DFT results

hexagonal SnPbSSe (space group P-6m2)
functional: HSE06
calculated smallest direct gap: 1.107 eV